1. Hf4AgZnN2 (P-6m2): DFT-PBEsol electronic density of states near the Fermi level (within about 0.2 eV) 0.503 states/eV per atom, G_Hill 57.84 GPa, polycrystalline Young's modulus (Hill) 154.4 GPa, elastic stiffness c11 279.0 GPa, elastic stiffness c12 94.72 GPa, elastic stiffness c13 101.6 GPa
2. TaRhP (P-62m): DFT-PBEsol electronic density of states near the Fermi level (within about 0.2 eV) 0.538 states/eV per atom, G_Hill 115.2 GPa, polycrystalline Young's modulus (Hill) 300.7 GPa, elastic stiffness c11 412.7 GPa, elastic stiffness c12 196.0 GPa, elastic stiffness c13 183.4 GPa
3. LiAgAl2 (P4/mmm): DFT-HSE06 electronic density of states near the Fermi level (within about 0.2 eV) 0.268 states/eV per atom, ⟨v_F⟩ 8.087 10⁵ m/s
4. Hg4SSe2Te (P2/m): HISS (remark: doubtful) electronic density of states near the Fermi level (within about 0.2 eV) 0.352 states/eV per atom
5. HfZnNiAl (P63mc): WC electronic density of states near the Fermi level (within about 0.2 eV) 0.363 states/eV per atom
6. Zn2YSnN (P4/mmm), same cell size and shape as Mg2YSnN: vdW-DF3-opt1 electronic density of states near the Fermi level (within about 0.2 eV) 0.186 states/eV per atom
7. ZrRuCoSi2 (I-4m2): DFT-HSE06 electronic density of states near the Fermi level (within about 0.2 eV) 0.335 states/eV per atom
8. ordered AlSb0.5As0.5 (P4/mmm), uniaxial [110] strain of +2.4%, laterally clamped: TM electronic density of states near the Fermi level (within about 0.2 eV) 0.508 states/eV per atom, ⟨v_F⟩ 6.119 10⁵ m/s, uniaxial stress (tension positive) 3.506 GPa
9. AuSnIn2 (Pm): DFT-HSE06 (remark: doubtful: it relaxed to a cell whose proportions differ from the given one's by over 8%) electronic density of states near the Fermi level (within about 0.2 eV) 0.307 states/eV per atom, ⟨v_F⟩ 8.881 10⁵ m/s
10. Pt7Cu (Fm-3m): HISS electronic density of states near the Fermi level (within about 0.2 eV) 0.660 states/eV per atom
11. MnCo (Pm-3m), +3.6% biaxial strain in the (110) plane, other dimensions held: optB88-vdW electronic density of states near the Fermi level (within about 0.2 eV) 0.931 states/eV per atom, ⟨v_F⟩ 3.162 10⁵ m/s, spin polarisation of the electronic states near the Fermi level 80.57 %, maximum local spin moment 2.916 μ_B, E_strained − E_unstrained 38.40 meV/atom, ⟨σ_∥⟩ (tension positive) 13.69 GPa
12. ordered Zr0.5Ti0.5C (Pmmn): AM05 electronic density of states near the Fermi level (within about 0.2 eV) 0.152 states/eV per atom